SevenNet-l3i5 (machine-learned potential) gives In₃AlGaP₅ in Pm, monoclinic an energy of mixing from In3Al2P5 and In3Ga2P5 in the R3m structure of -1.352 meV/atom.